1. (100)-oriented In4AlP3Sb2 surface (#119), 6.4 Å thick film: AM05 conduction band minimum below the vacuum level 4.43 eV
2. (110)-oriented Ca2CdAsBi surface (#36), 8.6 Å thick film: r²SCAN+D3(BJ)-ATM conduction band minimum below the vacuum level 2.53 eV
3. (11-20)-oriented In4NP3 surface (#156), 6.0 Å thick film: BEEF-vdW conduction band minimum below the vacuum level 4.65 eV
4. (010)-oriented SrV2O6 surface (#12), 3.6 Å thick film: HISS+SOC conduction band minimum below the vacuum level 4.01 eV
5. (010)-oriented LaTeO4F surface (#12), 7.6 Å thick film: SG4 conduction band minimum below the vacuum level 3.94 eV
6. (010)-oriented Na3Sr2CaSb2Bi surface (#38), 13.9 Å thick film: vdW-DF2 conduction band minimum below the vacuum level 2.88 eV
7. (010)-oriented PbHfO3 surface (#11), 10.3 Å thick film: PBEsol conduction band minimum below the vacuum level 2.46 eV
8. Ca2Cu2PAs (P-6m2), (11-20) surface, 4.1 Å film: PBEsol conduction band minimum below the vacuum level 3.02 eV
9. (100)-oriented ScInCrF6 surface (#5), 8.7 Å thick film: PBEsol+U conduction band minimum below the vacuum level 2.86 eV
10. (10-10)-oriented TeO3 surface (#167), 7.2 Å thick film: HSE06 conduction band minimum below the vacuum level 7.03 eV
11. (100)-oriented Zr2TiO6 surface (#136), 4.8 Å thick film: r2SCAN conduction band minimum below the vacuum level 3.80 eV
12. K2HSBr (P21/m), (010) surface, 9.6 Å film: HSE06 conduction band minimum below the vacuum level 1.49 eV